VO(PO4) (Imm2), temperature: 300 by r²SCAN → largest eigenvalue of κ_lat (r2SCAN, phonon BTE, T = 300 K) 6.28 W/(m K), isotope-pure κph at T = 300 K, averaged over directions (BTE, r2SCAN) 4.66 W/(m K), four-phonon contribution to the total scattering rate of heat-carrying phonons at 300 K (BTE, r2SCAN) 17.8 %, Λ at κ_cum/κL = 0.5 (r2SCAN phonon BTE, 300 K) 10.8 nm, r2SCAN-BTE κl ∥ a at 300 K 6.12 W/(m K), lattice thermal conductivity along the b axis at 300 K (BTE, r2SCAN) 6.28 W/(m K)
AgAl4Ba4O15Y3 (Cmc21) by r²SCAN → largest eigenvalue of κ_lat (r2SCAN, phonon BTE, T = 300 K) 1.23 W/(m K)
LuCuO2 (P63/mmc), temperature: 300 by r²SCAN → largest eigenvalue of κ_lat (r2SCAN, phonon BTE, T = 300 K) 23.09 W/(m K), isotope-pure κph at T = 300 K, averaged over directions (BTE, r2SCAN) 21.26 W/(m K), four-phonon contribution to the total scattering rate of heat-carrying phonons at 300 K (BTE, r2SCAN) 11.6 %, Λ at κ_cum/κL = 0.5 (r2SCAN phonon BTE, 300 K) 177.9 nm, r2SCAN-BTE κl ∥ a at 300 K 20.00 W/(m K), lattice thermal conductivity along the b axis at 300 K (BTE, r2SCAN) 20.00 W/(m K)
AuCu2Se4V (P31), temperature: 300 by r²SCAN → largest eigenvalue of κ_lat (r2SCAN, phonon BTE, T = 300 K) 1.16 W/(m K), isotope-pure κph at T = 300 K, averaged over directions (BTE, r2SCAN) 1.12 W/(m K), four-phonon contribution to the total scattering rate of heat-carrying phonons at 300 K (BTE, r2SCAN) 21.9 %, Λ at κ_cum/κL = 0.5 (r2SCAN phonon BTE, 300 K) 114.8 nm, r2SCAN-BTE κl ∥ a at 300 K 1.09 W/(m K), lattice thermal conductivity along the b axis at 300 K (BTE, r2SCAN) 1.09 W/(m K)